DFT results

We ran r²SCAN on TaV₃Nb₂Ru₂ [Fmmm] and found that its average distance from V to its 8 nearest neighbors is 2.689 Å.